With r2SCAN meta-GGA, we obtain for Pt3Ni3Ge2Si (space group Pm) (remark: doubtful: it includes the strain energy of another functional's geometry) an E_f of -0.4 eV/atom. With r2SCAN meta-GGA, we obtain for Ni₁₂Pt₂Pd (space group No. 12) (remark: doubtful: it includes the strain energy of another functional's geometry) an E_f of 0.0 eV/atom.